DFT results

PBEsol predicts that orthorhombic LaYMn2Co2As4 (space group C222, No. 21) (in the LaYMn2Co2P4 lattice) has a density of states within about 0.2 eV of the Fermi level of 0.529 states/eV per atom.